DFT results

ordered CsGa0.5In0.5I3 [P4/mmm, tetragonal] / PBEsol / volume per atom: 41.1 A^3/atom
Au2Zn3Ga3 [R32, rhombohedral] / PET-OMAD-S (machine-learned potential) / volume per atom: 15.7 A^3/atom
Ti5ZnPb2 [I4/mmm, tetragonal] / r2SCAN / volume per atom: 18.6 A^3/atom
Ba2ScTaO6 [P4/mmm] / PET-OMat-S (machine-learned potential) / volume per atom: 14.4 A^3/atom